Simulation summary

Within r2SCAN meta-GGA, N on B's site in h-BN in P63/mmc (net spin 0 μB at charge +2 and 1 μB at charge +1) (remark: one charge would lose its carrier to a band) is found to have a ΔQ in the one-dimensional configuration coordinate diagram (+2/+1) of 0.42 amu^½ Å and a maximum displacement of any atom between the q = +2 and q = +1 geometries of 0.04 Å.